## Ba2Mg3H10 [C2/m]
r²SCAN results
density: 3.12 g/cm³
energy above the convex hull of competing phases: -2 meV atom⁻¹
atomization energy per atom: 2.64 eV atom⁻¹

## antiperovskite Mn$_{3}$IrN
r²SCAN results
density: 10.15 g/cm³
energy above the convex hull of competing phases: 2 meV atom⁻¹
atomization energy per atom: 4.83 eV atom⁻¹
electronic DOS g(E$_{F}$): 0.31 per eV per atom

## rutile tin(IV) oxide, no spin
r²SCAN results
density: 6.89 g/cm³
atomization energy per atom: 4.81 eV atom⁻¹
measured: SnO2 (P42/mnm): cohesive energy 1381.1 kJ/mol (atomisation enthalpy at 298 K); SnO2 (cassiterite, P42/mnm): density 6.9 g/cm³ (average for mineral)

## Tl$_{4}$PbSe$_{3}$ [I4/mcm]
r²SCAN+rVV10 results
density: 9.27 g/cm³
energy above the convex hull of competing phases: 8 meV atom⁻¹
atomization energy per atom: 3.06 eV atom⁻¹
measured: Tl4PbSe3 (tetragonal, P4/ncc): density 9.067 g/cm³ (calculated from lattice parameters, X-ray)

## Rb$_{2}$GeS$_{3}$ [C2/m]
r²SCAN results
density: 3.03 g/cm³
energy above the convex hull of competing phases: -29 meV atom⁻¹
atomization energy per atom: 3.49 eV atom⁻¹

## antiperovskite Sc$_{3}$InC [Pm$\bar{3}$m]
r²SCAN results
density: 4.64 g/cm³
energy above the convex hull of competing phases: -177 meV atom⁻¹
atomization energy per atom: 5.23 eV atom⁻¹
electronic DOS g(E$_{F}$): 0.07 per eV per atom

## K2Mg5In3 [I4/mmm]
r²SCAN results
density: 3.12 g/cm³
energy above the convex hull of competing phases: 8 meV atom⁻¹
atomization energy per atom: 1.89 eV atom⁻¹
electronic DOS g(E$_{F}$): 0.31 per eV per atom

## Cr$_{2}$Mn$_{3}$Ga [P4/mmm]
r²SCAN results
density: 6.52 g/cm³
energy above the convex hull of competing phases: 57 meV atom⁻¹
atomization energy per atom: 3.31 eV atom⁻¹
electronic DOS g(E$_{F}$): 0.63 per eV per atom

## ScMnGe [P$\bar{6}$2m]
r²SCAN+rVV10 results
density: 5.59 g/cm³
energy above the convex hull of competing phases: -50 meV atom⁻¹
atomization energy per atom: 4.61 eV atom⁻¹
electronic DOS g(E$_{F}$): 0.60 per eV per atom

## Sn$_{2}$Te$_{3}$ [Pnma]
HSE06+D3 results
density: 6.93 g/cm³
energy above the convex hull of competing phases: 47 meV atom⁻¹

## Sc$_{2}$In$_{3}$ [P4/m]
GGA-PBEsol results
density: 6.59 g/cm³
energy above the convex hull of competing phases: 13 meV atom⁻¹
electronic DOS g(E$_{F}$): 0.76 per eV per atom

## Cu$_{3}$VO$_{6}$ [Cmc2$_{1}$]
r²SCAN+U results
density: 4.47 g/cm³
energy above the convex hull of competing phases: 87 meV atom⁻¹

## Sc$_{2}$Zn$_{3}$ [Cmcm]
r²SCAN results
density: 5.30 g/cm³
energy above the convex hull of competing phases: 34 meV atom⁻¹
atomization energy per atom: 2.87 eV atom⁻¹
electronic DOS g(E$_{F}$): 0.57 per eV per atom

## CdGaAsS [Pmm2]
r²SCAN results
density: 4.97 g/cm³
atomization energy per atom: 2.95 eV atom⁻¹

## Chevrel-phase SmMo$_{6}$S$_{8}$
r²SCAN results
density: 5.91 g/cm³
energy above the convex hull of competing phases: -42 meV atom⁻¹
electronic DOS g(E$_{F}$): 0.38 per eV per atom

## CuMg$_{2}$IrO$_{6}$ [R3]
r²SCAN results
density: 6.46 g/cm³
energy above the convex hull of competing phases: 67 meV atom⁻¹
atomization energy per atom: 4.73 eV atom⁻¹